First-principles data

## bare TiN(100), O atom (in C5H2F5O2; bonded to C, and to Ti of the surface; accepting an H bond from O) of reacted hexafluoroacetylacetone (enol) (split into C5H2F5O2 (on Ti) and F (on Ti)), coverage 0.86 per nm²
r2SCAN on r2SCAN+rVV10 geometries results
remark: other products may be lower
O Bader charge (ground state): -1.24 e
Bader charge on core-ionised O, counting the hole's positive charge: -0.75 e
adsorbate Bader electron gain in the core-hole state (overstates charge transfer): 0.53